amorphous InGaZnO4 with a low mass density of 5.53 g cm⁻³, O atom (bonded to 3 In at 2.02 to 2.12 Å), non-defective cell, melt-quench realization 8 by LAK on r2SCAN geometries (remark: such values missed their lab check; a learned potential made the glass) → ¹⁷O quadrupolar coupling constant C_Q 4.62 MHz